Simulation summary

Task: estimate the r²SCAN result for YIr2Al3 [P6/mmm].
Answer: Fermi-level DOS projected onto Y 4d orbitals (per eV per Y atom) 0.62, Fermi-level DOS projected onto Ir 5d orbitals (per eV per Ir atom) 0.34 and Fermi-level DOS projected onto Al 3p orbitals (per eV per Al atom) 0.28

Q: What does r²SCAN give for In₃MnY₃Ge₂ [No. 189]?
A: The Fermi-level DOS projected onto Y 4d orbitals (per eV per Y atom) is 0.69, the Fermi-level DOS projected onto Mn 3d orbitals (per eV per Mn atom) is 0.91, the Fermi-level DOS projected onto In 5s orbitals (per eV per In atom) is 0.028, the Fermi-level DOS projected onto In 5p orbitals (per eV per In atom) is 0.15, the Fermi-level DOS projected onto Ge 4s orbitals (per eV per Ge atom) is 0.016 and the Fermi-level DOS projected onto Ge 4p orbitals (per eV per Ge atom) is 0.19.

Task: estimate the r²SCAN result for Ti3Ru4Ga [Pmmm].
Answer: Fermi-level DOS projected onto Ti 3d orbitals (per eV per Ti atom) 0.27, Fermi-level DOS projected onto Ru 4d orbitals (per eV per Ru atom) 0.25, Fermi-level DOS projected onto Ga 4s orbitals (per eV per Ga atom) 0.026 and Fermi-level DOS projected onto Ga 4p orbitals (per eV per Ga atom) 0.21

Q: What does r²SCAN give for RhOsEuSi₂ [No. 119]?
A: The Fermi-level DOS projected onto Eu 5d orbitals (per eV per Eu atom) is 0.36, the Fermi-level DOS projected onto Eu 4f orbitals (per eV per Eu atom) is 1.35, the Fermi-level DOS projected onto Os 5d orbitals (per eV per Os atom) is 0.53, the Fermi-level DOS projected onto Rh 4d orbitals (per eV per Rh atom) is 0.25 and the Fermi-level DOS projected onto Si 3p orbitals (per eV per Si atom) is 0.20.

Q: What does r²SCAN give for Pt₂YB₂C [No. 139]?
A: The Fermi-level DOS projected onto Y 4d orbitals (per eV per Y atom) is 0.61, the Fermi-level DOS projected onto Pt 5d orbitals (per eV per Pt atom) is 0.29, the Fermi-level DOS projected onto B 2p orbitals (per eV per B atom) is 0.20 and the Fermi-level DOS projected onto C 2p orbitals (per eV per C atom) is 0.14.

Task: estimate the r²SCAN result for Ga₆Rh₇La₄ [No. 229].
Answer: Fermi-level DOS projected onto La 5d orbitals (per eV per La atom) 0.38, Fermi-level DOS projected onto La 4f orbitals (per eV per La atom) 0.051, Fermi-level DOS projected onto Rh 4d orbitals (per eV per Rh atom) 0.36, Fermi-level DOS projected onto Ga 4s orbitals (per eV per Ga atom) 0.025 and Fermi-level DOS projected onto Ga 4p orbitals (per eV per Ga atom) 0.53

Q: What does r²SCAN give for Ti2Pd9Al [P4/mmm]?
A: The Fermi-level DOS projected onto Ti 3d orbitals (per eV per Ti atom) is 0.41, the Fermi-level DOS projected onto Pd 4d orbitals (per eV per Pd atom) is 0.27 and the Fermi-level DOS projected onto Al 3p orbitals (per eV per Al atom) is 0.10.

Q: What does r²SCAN give for In₂ZnPd₂Mg₅ [No. 127]?
A: The Fermi-level DOS projected onto Pd 4d orbitals (per eV per Pd atom) is 0.12, the Fermi-level DOS projected onto Zn 3d orbitals (per eV per Zn atom) is 0.004, the Fermi-level DOS projected onto In 5s orbitals (per eV per In atom) is 0.073 and the Fermi-level DOS projected onto In 5p orbitals (per eV per In atom) is 0.53.

Q: What does r²SCAN give for Ni₂ScLa₂ [No. 127]?
A: The Fermi-level DOS projected onto La 5d orbitals (per eV per La atom) is 1.16, the Fermi-level DOS projected onto La 4f orbitals (per eV per La atom) is 0.13, the Fermi-level DOS projected onto Sc 3d orbitals (per eV per Sc atom) is 1.25 and the Fermi-level DOS projected onto Ni 3d orbitals (per eV per Ni atom) is 0.33.

Q: What does r²SCAN give for AgCu₃ [No. 12]?
A: The Fermi-level DOS projected onto Cu 3d orbitals (per eV per Cu atom) is 0.098 and the Fermi-level DOS projected onto Ag 4d orbitals (per eV per Ag atom) is 0.048.

Task: estimate the r²SCAN result for Mg5InGa2 [Imm2].
Answer: Fermi-level DOS projected onto In 5s orbitals (per eV per In atom) 0.087, Fermi-level DOS projected onto In 5p orbitals (per eV per In atom) 0.55, Fermi-level DOS projected onto Ga 4s orbitals (per eV per Ga atom) 0.079 and Fermi-level DOS projected onto Ga 4p orbitals (per eV per Ga atom) 0.51

Task: estimate the r²SCAN+rVV10 result for La4PTe3 [R-3m].
Answer: Fermi-level DOS projected onto La 5d orbitals (per eV per La atom) 0.73, Fermi-level DOS projected onto La 4f orbitals (per eV per La atom) 0.14, Fermi-level DOS projected onto P 3p orbitals (per eV per P atom) 0.058, Fermi-level DOS projected onto Te 5s orbitals (per eV per Te atom) 0.003 and Fermi-level DOS projected onto Te 5p orbitals (per eV per Te atom) 0.069

Q: What does r²SCAN give for PtCo₂ [No. 141]?
A: The Fermi-level DOS projected onto Co 3d orbitals (per eV per Co atom) is 0.92 and the Fermi-level DOS projected onto Pt 5d orbitals (per eV per Pt atom) is 0.35.

Q: What does r²SCAN give for Be₃Au₄ [No. 139]?
A: The Fermi-level DOS projected onto Au 5d orbitals (per eV per Au atom) is 0.081.

Task: estimate the r²SCAN+rVV10 result for Ba5IrSb2 [Pnma].
Answer: Fermi-level DOS projected onto Ba 5d orbitals (per eV per Ba atom) 0.21, Fermi-level DOS projected onto Ir 5d orbitals (per eV per Ir atom) 0.069, Fermi-level DOS projected onto Sb 5s orbitals (per eV per Sb atom) 0.001 and Fermi-level DOS projected onto Sb 5p orbitals (per eV per Sb atom) 0.037

Q: What does r²SCAN give for Zn₆HfY₅ [No. 71]?
A: The Fermi-level DOS projected onto Y 4d orbitals (per eV per Y atom) is 1.08, the Fermi-level DOS projected onto Hf 5d orbitals (per eV per Hf atom) is 1.21 and the Fermi-level DOS projected onto Zn 3d orbitals (per eV per Zn atom) is 0.019.

Task: estimate the r²SCAN+rVV10 result for BaSb₂ [No. 11].
Answer: Fermi-level DOS projected onto Ba 5d orbitals (per eV per Ba atom) 0.040, Fermi-level DOS projected onto Sb 5s orbitals (per eV per Sb atom) 0.011 and Fermi-level DOS projected onto Sb 5p orbitals (per eV per Sb atom) 0.082

Q: What does r²SCAN give for Ga₉Co₃Lu₂ [No. 63]?
A: The Fermi-level DOS projected onto Lu 5d orbitals (per eV per Lu atom) is 0.44, the Fermi-level DOS projected onto Lu 4f orbitals (per eV per Lu atom) is 0.002, the Fermi-level DOS projected onto Co 3d orbitals (per eV per Co atom) is 0.69, the Fermi-level DOS projected onto Ga 4s orbitals (per eV per Ga atom) is 0.023 and the Fermi-level DOS projected onto Ga 4p orbitals (per eV per Ga atom) is 0.15.

Task: estimate the r²SCAN result for LaPdGaGe2 [I-4m2].
Answer: Fermi-level DOS projected onto La 5d orbitals (per eV per La atom) 0.23, Fermi-level DOS projected onto La 4f orbitals (per eV per La atom) 0.12, Fermi-level DOS projected onto Pd 4d orbitals (per eV per Pd atom) 0.11, Fermi-level DOS projected onto Ga 4s orbitals (per eV per Ga atom) 0.095, Fermi-level DOS projected onto Ga 4p orbitals (per eV per Ga atom) 0.075 and Fermi-level DOS projected onto Ge 4s orbitals (per eV per Ge atom) 0.029

Q: What does r²SCAN give for Y3CuGa3Ge2 [P-62m]?
A: The Fermi-level DOS projected onto Y 4d orbitals (per eV per Y atom) is 0.55, the Fermi-level DOS projected onto Cu 3d orbitals (per eV per Cu atom) is 0.14, the Fermi-level DOS projected onto Ga 4s orbitals (per eV per Ga atom) is 0.060, the Fermi-level DOS projected onto Ga 4p orbitals (per eV per Ga atom) is 0.19, the Fermi-level DOS projected onto Ge 4s orbitals (per eV per Ge atom) is 0.017 and the Fermi-level DOS projected onto Ge 4p orbitals (per eV per Ge atom) is 0.24.

Task: estimate the r²SCAN result for ZnNi₃ [No. 65].
Answer: Fermi-level DOS projected onto Ni 3d orbitals (per eV per Ni atom) 0.87 and Fermi-level DOS projected onto Zn 3d orbitals (per eV per Zn atom) 0.012

Q: What does r²SCAN give for In₃AuLa₃Ge₂ [No. 189]?
A: The Fermi-level DOS projected onto Ge 4p orbitals (per eV per Ge atom) is 0.33.

Task: estimate the r²SCAN result for GaZn₂Pd₄Hf [No. 123].
Answer: Fermi-level DOS projected onto Hf 5d orbitals (per eV per Hf atom) 1.03, Fermi-level DOS projected onto Pd 4d orbitals (per eV per Pd atom) 0.22, Fermi-level DOS projected onto Zn 3d orbitals (per eV per Zn atom) 0.010, Fermi-level DOS projected onto Ga 4s orbitals (per eV per Ga atom) 0.097 and Fermi-level DOS projected onto Ga 4p orbitals (per eV per Ga atom) 0.37

Q: What does r²SCAN give for Ga₄Sr₃Si₂ [No. 12]?
A: The Fermi-level DOS projected onto Sr 4d orbitals (per eV per Sr atom) is 0.43, the Fermi-level DOS projected onto Ga 4s orbitals (per eV per Ga atom) is 0.016, the Fermi-level DOS projected onto Ga 4p orbitals (per eV per Ga atom) is 0.20 and the Fermi-level DOS projected onto Si 3p orbitals (per eV per Si atom) is 0.16.

Task: estimate the r²SCAN result for ZnCu₄Zr₅ [No. 123].
Answer: Fermi-level DOS projected onto Zr 4d orbitals (per eV per Zr atom) 0.85, Fermi-level DOS projected onto Cu 3d orbitals (per eV per Cu atom) 0.11 and Fermi-level DOS projected onto Zn 3d orbitals (per eV per Zn atom) 0.010

Q: What does r²SCAN give for Au₃BaGe [No. 129]?
A: The Fermi-level DOS projected onto Ba 5d orbitals (per eV per Ba atom) is 0.77, the Fermi-level DOS projected onto Au 5d orbitals (per eV per Au atom) is 0.065, the Fermi-level DOS projected onto Ge 4s orbitals (per eV per Ge atom) is 0.093 and the Fermi-level DOS projected onto Ge 4p orbitals (per eV per Ge atom) is 0.39.

Task: estimate the r²SCAN result for Ni₂SbAs [No. 57].
Answer: Fermi-level DOS projected onto Ni 3d orbitals (per eV per Ni atom) 0.48, Fermi-level DOS projected onto Sb 5s orbitals (per eV per Sb atom) 0.075, Fermi-level DOS projected onto Sb 5p orbitals (per eV per Sb atom) 0.30, Fermi-level DOS projected onto As 4s orbitals (per eV per As atom) 0.075 and Fermi-level DOS projected onto As 4p orbitals (per eV per As atom) 0.36

Task: estimate the r²SCAN result for RhNiLa₃ [No. 12].
Answer: Fermi-level DOS projected onto La 5d orbitals (per eV per La atom) 0.94, Fermi-level DOS projected onto La 4f orbitals (per eV per La atom) 0.094, Fermi-level DOS projected onto Ni 3d orbitals (per eV per Ni atom) 0.29 and Fermi-level DOS projected onto Rh 4d orbitals (per eV per Rh atom) 0.13

Task: estimate the r²SCAN result for AlRh₄Y₂Ge₃ [No. 115].
Answer: Fermi-level DOS projected onto Y 4d orbitals (per eV per Y atom) 1.03, Fermi-level DOS projected onto Rh 4d orbitals (per eV per Rh atom) 0.60, Fermi-level DOS projected onto Al 3p orbitals (per eV per Al atom) 0.63, Fermi-level DOS projected onto Ge 4s orbitals (per eV per Ge atom) 0.056 and Fermi-level DOS projected onto Ge 4p orbitals (per eV per Ge atom) 0.54

Task: estimate the r²SCAN result for Al₉PtBa [No. 194].
Answer: Fermi-level DOS projected onto Ba 5d orbitals (per eV per Ba atom) 0.32, Fermi-level DOS projected onto Pt 5d orbitals (per eV per Pt atom) 0.10 and Fermi-level DOS projected onto Al 3p orbitals (per eV per Al atom) 0.18

Task: estimate the r²SCAN result for Sc2MgPd3 [P-3m1].
Answer: Fermi-level DOS projected onto Sc 3d orbitals (per eV per Sc atom) 0.70 and Fermi-level DOS projected onto Pd 4d orbitals (per eV per Pd atom) 0.16

Task: estimate the r²SCAN+rVV10 result for Ni₃Ta₄Te₁₆ [No. 12].
Answer: Fermi-level DOS projected onto Ni 3d orbitals (per eV per Ni atom) 0.17, Fermi-level DOS projected onto Ta 5d orbitals (per eV per Ta atom) 0.32, Fermi-level DOS projected onto Te 5s orbitals (per eV per Te atom) 0.006 and Fermi-level DOS projected onto Te 5p orbitals (per eV per Te atom) 0.19